RPBE predicts that the Si-terminated fluorite CoSi2(111) / 4 atomic planes of hcp Ru(0001) / Si-terminated fluorite CoSi2(111) junction (layers given from bottom to top, coincidence supercell of 7:13:7 surface cells, strain ≤ 1.3%, close-packed directions rotated by 5° then 5° from one crystal to the next, both leads in the same orientation) (remark: the same calculation in r2SCAN missed its lab check; an idealized interface) has an adhesion work at the Ru/top CoSi2 interface of 3.23 J/m2.

RPBE predicts that the coincidence interface of NiAl(110) with bcc Ta(110) (2:3 coincidence cell, rotation angle 0°, Ta strained by 0.1% and 0.1%) (remark: the same calculation in r2SCAN missed its lab check; an idealized interface) has a thermodynamic work of adhesion of 3.24 J/m2 and a work of separation, with each side retaining its own interfacial atoms of 3.23 J/m2.

RPBE predicts that the N-terminated rock-salt TiN(111) / bcc Mo(110) junction (bottom-to-top order, commensurate at 9:10 surface unit cells, ≤0.7% strain, close-packed directions aligned) (remark: the same calculation in r2SCAN missed its lab check; an idealized interface) has a work of adhesion (WoA) at the bottom TiN/top Mo interface of 3.86 J/m2.

r²SCAN predicts that the (110) bcc Mo/(001) B20 PtAl stack (from bottom to top, interface supercell of 20:6 surface cells, strain no more than 1%, close-packed rows 6° off those of the crystal before) (remark: this method missed its lab check; an idealized interface) has an interfacial work of adhesion, PtAl overlayer on Mo of 3.00 J/m2.

r²SCAN predicts that the coincidence interface of W(001) with TiN(001) (8:9 coincidence cell, rotation angle 45°, TiN strained by -0.2% and -0.2%) (remark: this method missed its lab check; an idealized interface; a lower structure may exist) has a thermodynamic work of adhesion of 2.47 J/m2 and a work of separation, with each side retaining its own interfacial atoms of 2.54 J/m2.

GGA-PBEsol gives the metal/barrier/metal stack of fcc Cu(111), 4 atomic planes of NaCl-structure ZrN(001), and fcc Cu(111) (stacked bottom to top, 15:8:15 surface unit cells, max. strain 1.7%, parallel close-packed directions, aligned electrodes) (remark: the same calculation in r2SCAN missed its lab check; an idealized interface) a work of adhesion per unit area of the upper Cu to the ZrN of 1.65 J/m2.

GGA-PBEsol predicts that the N-terminated rock-salt TiN(111) / CsCl-type RuAl(110) junction (from bottom to top, interface supercell of 10:6 surface cells, strain no more than 1.2%, close-packed rows 19° off those of the crystal before) (remark: the same calculation in r2SCAN missed its lab check; an idealized interface) has a work of adhesion of RuAl on TiN of 3.33 J/m2.

r²SCAN gives the D022 Al3Nb(112) / 7 atomic planes of Ta-terminated rock-salt TaN(111) / D022 Al3Nb(112) junction (listed from the bottom up, matched at 3:10:3 surface cells, strained by up to 1.4%, each crystal's close-packed rows turned from the last one's by 28° then 28°, the two leads aligned) (remark: this method missed its lab check; an idealized interface; a lower structure may exist) a Wad between TaN and the overlying Al3Nb of 4.01 J/m2.

RPBE gives the bcc Ta(110) / bcc W(110) junction (listed from the bottom up, strained by up to 2.1%, close-packed rows parallel) (remark: the same calculation in r2SCAN missed its lab check; an idealized interface) a Ta/W work of adhesion, Ta lower and W upper of 5.71 J/m2.

GGA-PBEsol predicts that the coherent interface of Al(111) with Ti-terminated TiN(111) (1:1 coincidence cell, rotation angle 0°, TiN strained by -5.6% and -5.6%) (remark: the same calculation in r2SCAN missed its lab check; an idealized interface; the partner is strained, as a thick film wouldn't be; its electronic or magnetic state is unsure) has a thermodynamic work of adhesion of 4.28 J/m2.

r2SCAN+rVV10 predicts that the coincidence interface of Cu(111) with W(110) (10:8 coincidence cell, rotation angle 5.3°, W strained by -0.3% and -2.3%) (remark: the same calculation in r2SCAN missed its lab check; an idealized interface) has a thermodynamic work of adhesion of 4.44 J/m2.

GGA-PBEsol predicts that the bcc Mo(110) / 15 atomic planes of O-terminated monoclinic MoO2(010) / bcc Mo(110) junction (written from the bottom layer up, lattice-matched with 12:3:12 surface cells, strains up to 2.8%, close-packed rows misoriented by 12° at the lower interface and 12° at the upper) (remark: the same calculation in r2SCAN missed its lab check; an idealized interface; a layer is distorted or partly rebuilt) has a work of adhesion per unit area of the upper Mo to the MoO2 of 3.23 J/m2.

rev-vdW-DF2 predicts that the Si-terminated fluorite CoSi2(111) / one sheet of graphene / Si-terminated fluorite CoSi2(111) junction (listed from the bottom up, matched at 3:7:3 surface cells, each crystal's close-packed rows turned from the last one's by 11° then 11°, the two leads aligned, taking the sheet's zigzag rows) (remark: the same calculation in r2SCAN missed its lab check; an idealized interface) has a work of adhesion (between the graphene and the upper CoSi2) of 0.35 J/m².

r²SCAN gives the fcc Cu(111) / B20 CoSi(001) junction (listed from the bottom up, matched at 14:4 surface cells, strained by up to 0.5%, each crystal's close-packed rows turned from the last one's by 8°) (remark: this method missed its lab check; an idealized interface) an interfacial work of adhesion, CoSi overlayer on Cu of 2.66 J/m2.

r²SCAN predicts that the hcp Ru(0001) / Lu-terminated C15 Al2Lu(111) junction (listed from the bottom up, matched at 4:1 surface cells, strained by up to 0.4%, close-packed rows parallel) (remark: this method missed its lab check; an idealized interface) has an interfacial work of adhesion, Al2Lu overlayer on Ru of 4.26 J/m2.

RPBE gives the FCC Rh (111)/C40 NbSi2 (0001) heterostructure (bottom-to-top order, commensurate at 3:1 surface unit cells, ≤1.5% strain, close-packed directions aligned) (remark: the same calculation in r2SCAN missed its lab check; an idealized interface) an interfacial work of adhesion, NbSi2 overlayer on Rh of 4.31 J/m2.